[one-shot HSE06 on r2SCAN+rVV10 orbitals and geometries] slab model of the orthorhombic Pca21 Hf0.5Zr0.5O2 (111) surface (free-standing, 5 cation layers), c as the polar axis, Hf layers alternating with Zr layers, 45 Å² surface cell with 3 H2O added to each side and 1 H⁺ removed from the positive side and placed on the negative side (remark: not checked against measurements; sensitive to the arrangement of H): change in ionisation energy from the bare film (from the bulk band edge, mean of both faces) = -0.73 eV
[r2SCAN meta-GGA] N on the O site near the a-SiO2/a-InGaZnO4 heterointerface (interface model 2), 1.5 Å deep in a-InGaZnO4, measured from interface 1 (remark: one site in one model; the glass itself may hold the carrier; the same calculation in HSE06 missed its lab check): transition level above valence band of amorphous InGaZnO4 (+1/0) = 0.96 eV
[RPBE//r2SCAN+rVV10] F-covered NiAl(110) at a coverage of 4.3 F atoms/nm², starting from the clean surface, removal of one surface atom as AlF3(g), 0.92 nm² supercell (remark: not checked against measurements; a rebuilt layer, which a real surface needn't reach; an upper bound): removal energy (at the easiest site found, with any ligands taken from the surface) = 1.49 eV
[ωB97M-V/C-PCM//B3LYP-D4] aqueous cleavage of the Si-N bond of Si(NH2)3-NH2 (a cluster model of silicon nitride) by HO2⁻ (keeping its O-O bond), 1 M etchant, 3 more waters treated explicitly, associative channel (remark: this method missed its lab check; the change with temperature is unreliable; ωB97M-V's Si-N barriers are far below those from measured etch rates): log10 of the Eyring rate per bond in s⁻¹ (80 °C, 1 mol/L of etchant) = 2.1